{"compound": "Ni3CoSc2Si4", "space_group": "P-4m2", "method": "r²SCAN", "field gradient Vzz (Sc) [×10²¹ V/m²]": 1.57, "field gradient's asymmetry (Sc)": 0.16, "quadrupole coupling size (Sc) [MHz]": 8.37, "highest NQR line (Sc) [MHz]": 1.79, "field gradient Vzz (Co) [×10²¹ V/m²]": -1.06, "field gradient's asymmetry (Co)": 0.00}